Task: estimate the transition-state theory on r²SCAN+rVV10 result for the reaction O-H* + Ru(EtCp)2 → O-Ru(EtCp)* + EtCpH (Ru(EtCp)2 = bis(ethylcyclopentadienyl)ruthenium) at a full inhibitor layer of (dimethylamino)trimethylsilane (bound by SiMe3(NMe2) + H* → SiC3H9* + C2H7N; 2.8 per nm²), less one molecule per cell, on amorphous SiO2 with 4.1 OH per nm² (1.45 nm² cell, gas at 10 Pa) (remark: not checked against measurements; one patch of a glass that a learned potential made; the slab has a lower form; with estimated vibrations).
Answer: Arrhenius activation energy Ea with the adsorbed state as initial state, T = 250 °C 2.45 eV, base-10 logarithm of the Arrhenius A factor for reaction from the adsorbed precursor state in s⁻¹ at 250 °C 11.1, log k (base 10, k in s⁻¹) for the surface reaction from the adsorbed state at 250 °C -12.5, log10 of the back-reaction rate constant in s⁻¹ at 250 °C 2.8, EA (Arrhenius) for volatile product desorption at 250 °C 1.32 eV and log10 of the product desorption prefactor in s⁻¹ (250 °C) 17.7

Task: estimate the transition-state theory on rev-vdW-DF2//r²SCAN+rVV10 result for the reaction N-H* + SiMe2(C2H4CF3)(NMe2) → N-SiMe2(C2H4CF3)* + HNMe2 (SiMe2(C2H4CF3)(NMe2) = (dimethylamino)dimethyl(3,3,3-trifluoropropyl)silane) on amorphous Si₃N₄ with surface densities of 4.3 NH₂ and 4.3 NH per nm² (in-plane cell area 1.16 nm², pressure of the gas 10 Pa) (remark: this method missed its lab check on sticking probabilities; its edge-sharing tetrahedra may be unusually reactive; one patch of a glass that a learned potential made; the slab has a lower form).
Answer: Arrhenius activation energy Ea with the adsorbed state as initial state, T = 250 °C 1.32 eV, log k (base 10, k in s⁻¹) for the surface reaction from the adsorbed state at 250 °C -1.7, log10 of the back-reaction rate constant in s⁻¹ at 250 °C -2.6 and log10 of the reactive sticking coefficient at 250 °C -14.2